DFT results

monoclinic HfO2 (P21/c), W on Hf's site next to interstitial H, charge -1, spin 1, about C1 symmetry, nucleus: W with 1 H at 1.64 Å and 7 O at 2.01 to 2.67 Å, part of the defect and with the most spin
functional: hybrid DFT (HSE06)
remark: transition-metal guests' couplings missed their lab check; the orbital term is left out, and may be large; the isotropic part lacks core polarization; in a test radical the isotropic part was over 25% off the all-electron value
b(¹⁸³W) (hyperfine tensor with A∥ = a + 2b): 12.2 MHz